Computed values

Within DFT-r2SCAN, an O atom (bonded to 1 In, 1 Ga and 1 Zn; 3.28 Å from the defect) at an O vacancy (charge +2; the missing O was bonded to 1 In and 3 Zn; nearest metals In at 2.0 Å, Zn at 2.0 Å, Zn at 2.3 Å, Zn at 3.1 Å and Zn at 3.2 Å) in InGaZnO4 in a low-density amorphous state at 4.75 g/cm³ (remark: not checked against measurements; a learned potential made the glass; without the cell's charged background, about 0.2 eV higher per unit of positive charge; with the core hole its sign may differ) is found to have an initial-state O 1s core-level binding energy shift relative to the O average in the defect-free film of 0.29 eV and an initial-state contribution to the O 1s binding energy shift, referenced to the same atom with no defect present of 0.19 eV.